Calculated properties

formula, space group, case, theory, remark, result
HfTi4C2N3, C2/m, "neutral N vacancy (next to 1 Hf and 5 Ti), 30-atom cell", r2SCAN meta-GGA, -, mean radial shift ⟨Δr⟩ of the defect's first neighbours (negative if inward) 0.093 Å; greatest distance moved by any host atom 0.135 Å
TaWMo, Fmm2, "(100) surface, 7.9 Å film", r2SCAN meta-GGA, -, mean nearest-neighbour (NN) spacing 2.616 Å; slab thickness between the outermost nuclei 6.389 Å; shortest interatomic distance 2.558 Å
hexagonal GaPt2Ti, "P63/mmc, No. 194", -, GGA-PBEsol, -, single-crystal elastic constant C33 337.0 GPa; single-crystal elastic constant C44 35.35 GPa; Poisson's ratio (Hill) 0.366; polycrystalline longitudinal sound velocity 4.597 km/s; polycrystalline shear wave velocity 2.112 km/s; Debye temperature ΘD from the average sound velocity 282.5 K
ZrAgAl, P-62m, "(10-10) surface, 17.6 Å film", r2SCAN meta-GGA, -, mean density of states in a window of roughly ±0.2 eV centred on EF 0.659 states/eV per atom
monoclinic Pt5Sn, "C2/m, No. 12", -, optPBE-vdW, doubtful: it includes the strain energy of another functional's geometry, ΔHf -0.18 eV per atom
trigonal Ag5PdSn2, "P3m1, No. 156", -, r2SCAN meta-GGA, -, V/N 19.1 A^3/atom
rhombohedral I2KTl, "R-3m, No. 166", "(11-20) surface, 12.3 Å film", GGA-PBEsol, -, IP 5.08 eV
monoclinic Pb7Se5Te2, "C2/m, No. 12", "Pb-site Ga (GaPb) (site 1 of 4), 1 in 21", HSE06 hybrid DFT, -, theoretical widest gap in the density of states around EF 0.338 eV; theoretical energy of the lowest unoccupied state relative to the highest occupied state 0.000 eV